The (100) face of Al2As5Ga3 [Imm2] (4.1 Å film) was studied in DFT-PBE, where its average nearest-neighbor distance ⟨dNN⟩ equals 2.429 Å, its vertical distance between the film's topmost and bottommost nuclei equals 2.560 Å and its minimum nearest-neighbour distance equals 2.423 Å.

The (11-20) face of Al2CS [R3m] (3.4 Å film) was studied in DFT-PBEsol, where its average nearest-neighbor distance ⟨dNN⟩ equals 2.003 Å, its vertical distance between the film's topmost and bottommost nuclei equals 2.281 Å and its minimum nearest-neighbour distance equals 1.910 Å.

The (110) face of FLi [Fm-3m] (7.2 Å film) was studied in DFT-r2SCAN, where its average nearest-neighbor distance ⟨dNN⟩ equals 1.917 Å, its vertical distance between the film's topmost and bottommost nuclei equals 5.565 Å and its minimum nearest-neighbour distance equals 1.877 Å.

Within DFT-r2SCAN, the (010) face of Pt3Sc2Si2 [Pbam] (4.3 Å film) is found to have an average nearest-neighbor distance ⟨dNN⟩ of 2.516 Å, a vertical distance between the film's topmost and bottommost nuclei of 2.810 Å and a minimum nearest-neighbour distance of 2.395 Å.

A two-dimensional (2D) nanosheet of Cl2N2TiZr [P2/m] (2 layers) was studied in PBE+D3(BJ), where its average nearest-neighbor distance ⟨dNN⟩ equals 2.230 Å, its height difference Δz between the highest and lowest atoms equals 15.26 Å and its mean layer spacing equals 9.120 Å.

Within DFT-PBEsol, the (110) surface of B2 TiOs [Pm-3m] (13.0 Å film) is found to have an average nearest-neighbor distance ⟨dNN⟩ of 2.603 Å, a vertical distance between the film's topmost and bottommost nuclei of 10.87 Å and a minimum nearest-neighbour distance of 2.521 Å.

The (11-20) face of In5P3Sb2 [R3m] (6.5 Å film) was studied in DFT-r2SCAN, where its average nearest-neighbor distance ⟨dNN⟩ equals 2.625 Å, its vertical distance between the film's topmost and bottommost nuclei equals 5.290 Å and its minimum nearest-neighbour distance equals 2.518 Å.

The (010) face of O3ScY [P21/m] (3.7 Å film) was studied in DFT-r2SCAN, where its average nearest-neighbor distance ⟨dNN⟩ equals 2.054 Å, its vertical distance between the film's topmost and bottommost nuclei equals 2.254 Å and its minimum nearest-neighbour distance equals 1.961 Å.

A (100) thin film of O2W (about 10 Å thick, with S for the outermost O) was studied in DFT-PBEsol, where its average nearest-neighbor distance ⟨dNN⟩ equals 1.999 Å, its height difference Δz between the highest and lowest atoms equals 10.96 Å and its shortest interatomic distance between a substituted site and the remainder of the film equals 2.271 Å.

Within DFT-r2SCAN, the (010) surface of InAl2AsBi2 [Cm] (8.9 Å film) is found to have an average nearest-neighbor distance ⟨dNN⟩ of 2.584 Å, a vertical distance between the film's topmost and bottommost nuclei of 7.490 Å and a minimum nearest-neighbour distance of 2.418 Å.

The (010) face of CKO2 [Pbam] (11.1 Å film) was studied in DFT-PBE, where its average nearest-neighbor distance ⟨dNN⟩ equals 1.642 Å, its vertical distance between the film's topmost and bottommost nuclei equals 9.535 Å and its minimum nearest-neighbour distance equals 1.231 Å.

Within DFT-PBEsol, the (11-20) face of AsClInLi [R3m] (8.4 Å film) is found to have an average nearest-neighbor distance ⟨dNN⟩ of 2.456 Å, a vertical distance between the film's topmost and bottommost nuclei of 7.278 Å and a minimum nearest-neighbour distance of 2.369 Å.

The (110) face of Al2FeMn [P4/mmm] (8.1 Å film) was studied in DFT-PBEsol, where its average nearest-neighbor distance ⟨dNN⟩ equals 2.493 Å, its vertical distance between the film's topmost and bottommost nuclei equals 6.486 Å and its minimum nearest-neighbour distance equals 2.459 Å.

The (10-10) face of wurtzite SeZn (6.9 Å film) was studied in DFT-PBEsol, where its average nearest-neighbor distance ⟨dNN⟩ equals 2.369 Å, its vertical distance between the film's topmost and bottommost nuclei equals 5.041 Å and its minimum nearest-neighbour distance equals 2.329 Å.

Within DFT-PBEsol, the (110) face of NiPV [F-43m] (7.6 Å film) is found to have an average nearest-neighbor distance ⟨dNN⟩ of 2.273 Å, a vertical distance between the film's topmost and bottommost nuclei of 5.730 Å and a minimum nearest-neighbour distance of 2.205 Å.

The (100) surface of PbGeSSe [Pmn21] (6.1 Å film) was studied in DFT-PBEsol, where its average nearest-neighbor distance ⟨dNN⟩ equals 2.540 Å, its vertical distance between the film's topmost and bottommost nuclei equals 3.993 Å and its minimum nearest-neighbour distance equals 2.227 Å.